First-principles data

1. orthorhombic CaIrGa in Pnma: r²SCAN E_form -0.68 eV/atom
2. rhombohedral Sb14Te13Se8 in R-3: r²SCAN+rVV10 E_form -0.19 eV/atom
3. NaGaCl4 in P212121: r²SCAN+rVV10 E_form -1.69 eV/atom
4. monoclinic Ba5As2O2 in C2/m: r²SCAN+rVV10 E_form -1.97 eV/atom